LAK on r2SCAN geometries predicts that a Ga atom (bonded to 4 O; 3.55 Å from the defect) at an O vacancy (charge +2; the missing O was bonded to 2 In and 1 Ga; nearest metals Ga at 2.2 Å, In at 2.5 Å, Ga at 2.5 Å, In at 2.9 Å and In at 3.5 Å) in In-Ga-O in the amorphous phase (In:Ga at. ratio 1:2) (remark: such values missed their lab check; a learned potential made the glass) has a quadrupole coupling C_Q of ⁷¹Ga of 18.4 MHz.
HSE06 on r2SCAN geometries predicts that an O atom (bonded to 3 In and 1 Zn; 2.85 Å from the defect) at interstitial H (charge -1; as a hydroxyl; nearest metals In at 2.4 Å, In at 2.5 Å, Zn at 2.6 Å, In at 2.7 Å and In at 2.8 Å) in In-Zn-O in the amorphous phase (In:Zn at. ratio 2:1) (remark: such values missed their lab check; a learned potential made the glass; it may ionize in a larger cell; metals trap two of the electrons, and in HSE06 such forms are almost never as stable as charge +1; includes a lasting rearrangement of the glass) has a quadrupole coupling C_Q of ¹⁷O of -2.74 MHz.
LDA on r2SCAN+rVV10 geometries predicts that a freestanding GaN thin film with (10-10) orientation and 6 cation layers derived from the wurtzite structure (P63mc) (2x1 cell, bare film, In-doped at 1 Ga sites, cell area 33 Å², dopants at the surface cation sites) (remark: the same calculation in r2SCAN+rVV10 missed its lab check) has a segregation energy from the film's middle (negative if favorable) of -0.178 eV per In.
ωB97X-D3(BJ) gives gaseous S(OEt)2 (name: diethoxosulfur) a zero-point energy of 3.899 eV.
r2SCAN predicts that Be at the bcc Mo Σ5 (310)[001] symmetric tilt GB (lowest-energy site, one solute atom per 0.78 nm²) has a shortest Be-Mo distance from the solute of 2.28 Å and a Voronoi volume of the Be solute of 11.2 Å³.
RPBE on r2SCAN geometries gives Au impurity in hexagonal niobium disilicide (space group P6222, hexagonal) (chemical potentials bounded by the elemental phases or spontaneous vacancy formation, competing compounds not considered) (remark: the same calculation in r2SCAN missed its lab check) an equilibrium activation energy of diffusion by Si vacancies, from its most stable site (Nb-rich) of 2.12 eV and an equilibrium activation energy of diffusion by Si vacancies, from its most stable site (Si-rich) of 2.91 eV.
rev-vdW-DF2 predicts that Si_i beneath the ferromagnetic Ni(100) surface (most stable subsurface site at depths of 2.15 to 4.3 Å, 1.8 Si per nm²) (remark: this method missed its lab check on pure metals; metastable, as a structure with a displaced host atom lies over 1 eV lower) has an absorption energy (Si taken from solid Si, negative if exothermic) of 1.95 eV and an energy relative to Si on the surface of 3.20 eV.
harmonic transition-state theory on r2SCAN+rVV10//rev-vdW-DF2 gives the reaction Ru(EtCp)2* → Ru(cyclo[C(CHCH3)CHCHCHCH])(EtCp)* + H* on Al-terminated RuAl(100) precovered with 13.6 H per nm² (supercell area of 1.61 nm²) (remark: the same calculation in rev-vdW-DF2 missed its lab check on clean surfaces' barriers; may be too fast, as any rise to the separated fragments isn't counted) a log10 of the forward rate constant in s⁻¹ (200 °C) of -2.8, a log10 of the forward rate constant in s⁻¹ (300 °C) of -0.2 and a log10 of the forward rate constant in s⁻¹ (400 °C) of 1.7.
harmonic transition-state theory on rev-vdW-DF2 predicts that the decomposition of surface-bound CH3OH to surface-bound CH2OH and H on Ru(0001) with 5.9 coadsorbed Cl atoms per nm² (supercell area of 1.02 nm²) (remark: this method missed its lab check on clean surfaces' barriers; any barrier to entering the layer is left out) has a log10 of the reaction probability per collision from the gas (300 °C, if the layer doesn't block it) of -3.6.
r2SCAN+rVV10 predicts that a free-standing (001) film of 5 cation layers cut from polar orthorhombic (Pca21) ZrO2 (polar axis c, bare, faces named by its polarization as cut) (remark: not checked against measurements; the film left that phase as it relaxed, and what it became depends on the search) has an excess energy per surface area (mean of both faces, relative to the crystal) of 1.812 J/m², an energy relative to the bulk monoclinic (P21/c) phase of 638.4 meV per cation and a vacuum level at the polarization's positive face minus that at its negative face of -0.04 eV.
DD-PBE0 on HSE06 geometries predicts that Cu_{La} in hexagonal lanthanum sesquioxide (charge +2, spin 1, about C1 symmetry, nucleus: La with 7 O at 2.34 to 2.81 Å, 2.72 Å from the atom with the most spin, mean of 2 alike) (remark: a lower, rearranged state exists) has a net spin on the atom (in its Voronoi cell) of -0.005 electrons.
harmonic transition-state theory on RPBE//rev-vdW-DF2 predicts that the bond scission of adsorbed SiCH3 that gives CH3* and Si* on platinum (111) has a log10 of the forward rate constant in s⁻¹ (200 °C) of -6.5, a log10 of the forward rate constant in s⁻¹ (300 °C) of -3.2, a log10 of the forward rate constant in s⁻¹ (400 °C) of -0.9 and a log10 of the backward rate constant in s⁻¹ (300 °C, per site at unit coverages) of 4.5.
r2SCAN on HSE06 geometries predicts that Ru_{Sn} in rutile tin(IV) oxide (space group P42/mnm, tetragonal) (charge 0, spin 1, about D2h symmetry, nucleus: Sn with 6 O at 2.05 to 2.10 Å, 3.7 Å from the atom with the most spin, mean of 4 alike) has a net spin on the atom (in its Voronoi cell) of 0.003 electrons.
PBEsol + non-self-consistent spin-orbit coupling on rescaled r2SCAN geometries gives an unsupported (001) film with a thickness of 2.83 nm, made of tetragonal Os2Al3 (space group I4/mmm, tetragonal) (atomic layers: 20, termination: Al on Os (both faces), unrelaxed first interlayer spacing: 1.26 Å, temperature: 300 K, current direction: [110]) (remark: not checked against measurements) a ballistic conductance per width of 19.1 G₀/nm, a ballistic conductance per cross-sectional area of 0.523 ×10¹⁵ S/m², a ratio to the bulk's ballistic conductance per area of 0.943 and a ratio to the bulk's conductivity (at the same constant relaxation time) of 1.09.
B2GP-PLYP-D3(BJ)//ωB97X-D3(BJ) predicts that the gas-phase dissociative ionization e⁻ + Co(CO)2(NO)(PMe3) → Co(CO)2(NO) + PMe3⁺ + 2 e⁻ (remark: not checked against measurements) has a thermochemical threshold energy at 0 K of 9.73 eV.
HISS gives O interstitial in amorphous In-Zn-O (In:Zn = 1:3) (at a site where it sits at charge 0 as a peroxide ion, one O bonded to Zn at 1.98 and 2.00 Å, the other O to Zn at 1.99 Å and In at 2.14 Å, E_F at the CBM, referenced to ½O2) (remark: a learned potential made the glass; not checked against measurements, and a related check on crystals missed; one site in one model) a formation energy (charge 0) of 0.64 eV.
harmonic transition-state theory on RPBE//rev-vdW-DF2 gives the splitting of cyclo[C(CH2CH3)CH(O)CHCHCH] into an ethylcyclopentadienyl ligand and atomic oxygen (all adsorbed) on the (100) face of rhodium a log10 of the forward rate constant in s⁻¹ (200 °C) of 6.3, a log10 of the forward rate constant in s⁻¹ (300 °C) of 7.6, a log10 of the forward rate constant in s⁻¹ (400 °C) of 8.5 and a log10 of the backward rate constant in s⁻¹ (300 °C, per site at unit coverages) of -1.7.
HSE06 predicts that S on Si's site next to interstitial Ni in diamond cubic Si (space group Fd-3m) (in its lowest form at each charge) has a change in formation energy at a hydrostatic volume change of -1.5% (charge +2, Fermi level at the valence band top) of 65 meV, a change in formation energy at a hydrostatic volume change of +1.5% (charge +2, Fermi level at the valence band top) of -64 meV, a change in formation energy at -2% biaxial strain in the (001) plane in the most favourable orientation (charge +2, Fermi level at the valence band top) of 240 meV, a change in formation energy at +2% biaxial strain in the (001) plane in the most favourable orientation (charge +2, Fermi level at the valence band top) of 184 meV, a change in formation energy at -1% strain under uniaxial stress along [110] in the most favourable orientation (charge +2, Fermi level at the valence band top) of 149 meV and a change in formation energy at +1% strain under uniaxial stress along [110] in the most favourable orientation (charge +2, Fermi level at the valence band top) of 17 meV.
LAK on r2SCAN geometries gives an O atom (neighbours Ga at 1.80 Å (which has 4 O), Zn at 1.95 Å (4 O), Zn at 1.98 Å (4 O); 3.4 Å from the defect) at an O vacancy (charge 0; the missing O was bonded to 2 Ga and 1 Zn; nearest metals Ga at 1.5 Å, Ga at 1.7 Å, Zn at 2.5 Å, Ga at 3.5 Å and Ga at 3.8 Å) in Ga-Zn-O in the amorphous phase (Ga:Zn at. ratio 1:1) (remark: such values missed their lab check; a learned potential made the glass) a quadrupole coupling C_Q of ¹⁷O of -5.09 MHz and a field-gradient asymmetry η of 0.57.
PBEsol on r2SCAN geometries predicts that neutral V_{Rh} in orthorhombic rhodium monosilicide (space group Pnma, orthorhombic) (chemical potentials bounded by the elemental phases or spontaneous vacancy formation, competing compounds not considered) (remark: not checked against measurements) has a formation energy (Rh-rich) of 2.87 eV and a formation energy (Si-rich) of 1.10 eV.
HSE06 predicts that Cu_{Si} in 3C-carborundum (space group F-43m, cubic) (3C polytype, charge -2, spin 1/2, about C1 symmetry, nucleus: Si with 4 C at 1.83 to 1.91 Å, 3.05 Å from the atom with the most spin) (remark: the isotropic part lacks core polarization) has an isotropic ²⁹Si hyperfine coupling a of 8.46 MHz and an axial ²⁹Si hyperfine coupling b (A∥ = a + 2b) of -0.49 MHz.
binary-encounter-Bethe (BEB) theory on G0W0 levels//ωB97X-D3(BJ) gives gaseous ScCl3(OMe2) (name: trichloro(dimethyl ether)scandium) (remark: not checked against measurements) a total electron-impact ionization cross section at 100 eV of 20.6 Å², a total electron-impact ionization cross section at 200 eV of 16.2 Å², a total electron-impact ionization cross section at 500 eV of 9.48 Å² and a total electron-impact ionization cross section at 1000 eV of 5.73 Å².
r2SCAN on r2SCAN+rVV10 geometries predicts that an N atom (in Cl3H5HfN3Ti; bonded to 2 H, Ti and Hf) of the adsorbed product of the step Hf-N-H* + TiCl4 → Hf-N-TiCl3* + HCl (earlier: HfCl4 binds at N-H and loses Cl as HCl, then NH3 replaces the grafted group's Cl with NH2, releasing HCl (three times)) on NH2/NH-terminated β-Si3N4(0001) with 6.0 NH2 nm⁻² and 6.0 NH nm⁻² (coverage 0.67 × 10¹⁴ cm⁻²) (remark: the product may have lower forms) has a Bader charge of N (ground state) of -1.38 e, a Bader charge of N (with the core hole, counting its charge) of -1.32 e and an adsorbate's gain of Bader electrons with the core hole (which overstates the charge transfer) of 0.18.
rev-vdW-DF2 predicts that an ordered monolayer of the phosphonic acid C6H2F5O3P (R-PO(OH)2 → RPO3H* + H*, R = pentafluorophenyl, H* on a surface anion) on bare wurtzite ZnO(10-10) (3.98 molecules per nm², 2 per cell) (remark: protons moved, so the layer isn't quite the equation's product) has a mean number of bonds to the surface of 2.5 per molecule and a mean bond length from the molecule's O to the surface's Zn of 2.11 Å.